CrTi2HfN4 (Cm); PBEsol; E_form: -1.60 eV per atom
D022 titanium trialuminide (I4/mmm); HSE06 (remark: doubtful: it includes the strain energy of another functional's geometry); E_form: -0.44 eV per atom; vs experiment: formation enthalpy = -145.6 kJ/mol (300 K)